First-principles data

amorphous InGaZnO4 (a-InGaZnO4), O atom (bonded to 2 In and 1 Zn; 3.60 Å from the defect) at an O vacancy holding one H (charge +1; as H on metal; the missing O was bonded to 3 In and 1 Ga; nearest metals Ga at 1.9 Å, In at 2.2 Å, In at 2.4 Å, In at 2.6 Å and Ga at 3.6 Å) / HSE06 on r2SCAN geometries (remark: such values missed their lab check; a learned potential made the glass) / electric quadrupole coupling constant C_Q of the O-17 nucleus: 3.97 MHz
monolayer MoSe2 on a polar monolayer of α-In2Se3-type In2S3, 2×2 on √3×√3 cells, rotated by 30°, the polar layer strained to fit, the polar layer's dipole away from MoSe2, which lies on its sixfold side / optB86b-vdW (remark: not checked against measurements; rough, as the gap is nearly or fully closed) / VB edge position relative to E_vac on the upper side: -5.486 eV / E_CBM w.r.t. the vacuum above the top surface: -5.462 eV
an isolated pair of neutral N and K atoms, lowest electronic state found / scalar-relativistic r2SCAN / highest occupied molecular orbital energy at a separation of 0.1 Å: -3.27 eV / highest occupied molecular orbital energy at a separation of 0.125 Å: -2.34 eV / highest occupied molecular orbital energy at a separation of 0.15 Å: -1.89 eV / highest occupied molecular orbital energy at a separation of 0.2 Å: -1.79 eV / highest occupied molecular orbital energy at a separation of 0.25 Å: -2.03 eV / highest occupied molecular orbital energy at a separation of 0.3 Å: -2.19 eV
PdSbSe (P213), r2SCAN structure / r2SCAN+SOC + Boltzmann transport with a constant relaxation time (remark: the same calculation in r2SCAN missed its lab check on Hall coefficients for a constant mean free path; the mean Hall coefficient's sign depends on the scattering that is assumed) / normal Hall coefficient at 295 K (low field, negative for n-type conduction): -8.53 ×10⁻¹⁰ m³/C
α-cristobalite SiO2(101) (Si-H coverage 4.9 nm⁻²), reaction Si-H* + MoOCl4 → Si-(MoOCl4·H)*, surface cell area 1.63 nm² / r2SCAN+rVV10 (remark: this method missed its lab check on barriers) / Ea from the adsorbed state: 1.27 eV / transition-state energy relative to the separated reactants: 0.77 eV
oxidation of the Si-Si bond in the silicon cluster model Si(OH)3-SiH3 by H2O2 in aqueous solution, with 6 more explicit water molecules and 1 mol dm⁻³ etchant, oxidation in more than one step, not the most favourable route found / PBE0-D3(BJ)/SMD//B3LYP-D4 (remark: this method missed its lab check) / Δ‡G at 25 °C (greatest increase from the reactants or any preceding local minimum): 87.8 kJ/mol
neutral Ne atom interacting with a neutral Rb atom in vacuum, lowest state found, φ defined by V(r) = (Z_1Z_2e²/4πε_0r)φ(r) / scalar-relativistic r2SCAN (remark: not checked against measurements) / screening function at an interatomic distance of 0.2 Å: 0.268 / screening function at an interatomic distance of 0.25 Å: 0.212 / screening function at an interatomic distance of 0.3 Å: 0.167 / screening function at an interatomic distance of 0.35 Å: 0.133 / screening function at an interatomic distance of 0.4 Å: 0.107 / screening function at an interatomic distance of 0.45 Å: 0.0879
the aqueous cleavage of the Si-N bond of Si(OH)3-NHSiH3 (a cluster model of silicon nitride) by HF, 3 further explicit waters, etchant at 1 mol/L, associative path / ωB97M-V/SMD//B3LYP-D4 (remark: this method missed its lab check; ωB97M-V's Si-N barriers are far below those from measured etch rates) / gas-phase electronic contribution to the activation free energy at 25 °C: -19.7 kJ/mol / continuum solvation contribution to ΔG‡ at 25 °C: -3.0 kJ/mol / zero-point energy contribution to the Gibbs free energy of activation at 25 °C: 16.6 kJ/mol / thermal enthalpy part of the Gibbs energy barrier at 25 °C: -2.4 kJ/mol / entropic component of the activation free energy (−TΔS, 25 °C): 54.7 kJ/mol
solid Cu3(C5HF6N2)3 (C5HF6N2 has SMILES FC(F)(F)c1cc(C(F)(F)F)[n-]n1), molecular crystal, space group P-1, 2 formula units per primitive cell / r2SCAN+rVV10//rev-vdW-DF2 (remark: the same calculation in rev-vdW-DF2 missed its lab check on differences between like compounds; melting and decomposition are ignored; a very soft mode may overstate the entropy and pressure) / log₁₀(P_sat/Pa) at 25 °C: -13.4 / log₁₀(P_sat/Pa) at 100 °C: -6.7 / log₁₀(P_sat/Pa) at 150 °C: -3.6 / log₁₀(P_sat/Pa) at 200 °C: -1.1 / solid–vapour equilibrium temperature at 1 Torr: 562 K
host O atom near the interface of a-HfO2 on a-InGaZn4O7, 6.7 Å into the amorphous InGaZn4O7 from interface 1, total charge +1, reaction: O-H → H on another O, sought towards the channel's middle / hybrid DFT (HSE06) (remark: one path at one site in one model; the start is hardly a minimum; not checked against measurements) / activation barrier in the forward direction: 0.02 eV / ΔE_rxn: -0.21 eV
cerium-doped HfO2 in the polar Pca2_1 phase, Ce on 25% of cation sites, stress-free, single Hf24Ce8O64 special quasirandom structure, collective polarization reversal through the Pbcm intermediate with oxygen crossing the cation planes / r2SCAN+rVV10 / volume per cation at the transition state: 34.42 Å3 / computed energy gap (at the transition state): 2.01 eV
thermal Ir ALD on Ir(111) using Ir(EtCp)(CO)2 followed by O2 and then H2, doses: 10 Pa for 2 s then 100 Pa for 10 s then 100 Pa for 10 s, with 5 s purges / a mean-field microkinetic model on rev-vdW-DF2 (worse than guessing on published processes) (remark: this model missed its lab check; the precursor already loosens a ligand as it lands; the model has no sink for the precursor's carbon, so any that stays limits growth; rests on which adsorbates are assumed to crowd each other; the precursor may go on decomposing, so the real window may end far lower; the film may be impure; by-products leave only because the model's crowding weakens their binding) / ALD window lower temperature limit, 50–400 °C scan: 300 °C